Within r²SCAN+rVV10, La6Bi3SbTe2 (C2/m) is found to have a formation energy from the elements of -1.55 eV atom⁻¹. Y3Pt3Zn intermetallic (Cmcm) was studied in r2SCAN meta-GGA, where its ε″ (interband, 0.5 eV) equals 72, its ε″ (interband, 0.75 eV) equals 57, its ε″ (interband, 1 eV) equals 43, its ε″ (interband, 1.25 eV) equals 28, its ε″ (interband, 1.5 eV) equals 23 and its ε″ (interband, 2 eV) equals 14. Within r2SCAN meta-GGA, MgNiSi2 (P21/m) is found to have a reflectance at a wavelength of 450 nm of 50 %, a reflectance at a wavelength of 550 nm of 46 %, a reflectance at a wavelength of 633 nm of 43 % and a reflectance at a wavelength of 650 nm of 44 %. Within r²SCAN+U, VHP2O7 (P2_1) is found to have an electron effective mass along b of 14 m_0 and an electron effective mass m_e* at 17° from the (001) normal of 34 m_0. Within r2SCAN meta-GGA, Pd2Pt8In intermetallic (C2/m) is found to have a real part of the dielectric function at 633 nm of -18 and an absorptive part ε_2 of the complex permittivity for 633 nm light of 24. TlCaI3 (Cmcm) was studied in r²SCAN+rVV10, where its CBM effective mass equals 0.56 m_0. Within r2SCAN meta-GGA, YPt5Ge (yttrium platinum germanide) (P4/mmm) is found to have a product of resistivity and electron mean free path along the least favourable axis of 33.9 ×10⁻¹⁶ Ω m². Within r2SCAN meta-GGA, Pd6Au2Bi intermetallic (C2/m) is found to have a density of states at the Fermi level of 0.47 per eV per atom. InSe (indium selenide) (C2/m) was studied in r²SCAN+rVV10, where its average atomic basin volume of indium from Bader analysis equals 24.4 Å³ and its average atomic basin volume of selenium from Bader analysis equals 34.7 Å³. Ta4Mn3Fe intermetallic (Pmmm) was studied in r2SCAN meta-GGA, where its average interband contribution to Im(ε) in the 800–2500 nm range equals 20. Ca2Zn16Al (R3m) was studied in r2SCAN meta-GGA, where its plasma frequency equals 4.30 eV, its v_F,rms equals 6.89 ×10⁵ m/s, its λ × ρ_0 equals 19.6 ×10⁻¹⁶ Ω m², its smallest principal plasma frequency equals 3.80 eV, its maximum plasma energy ħω_p equals 4.53 eV and its electrical resistivity times electron mean free path (ρ·λ) for transport along the best axis equals 18.2 ×10⁻¹⁶ Ω m². Y2ScRhPd2Sn3 (Amm2) was studied in r2SCAN meta-GGA, where its unscreened Drude plasma frequency ħω_p equals 3.10 eV, its smallest principal value of unscreened ħω_p equals 1.84 eV, its lowest plasmon energy ħω_pl equals 14.39 eV, its α_s (opaque sample) equals 49 %, its daylight transmittance of a 10 nm film equals 21 % and its spectral extent of optical hyperbolicity equals 0.29 eV.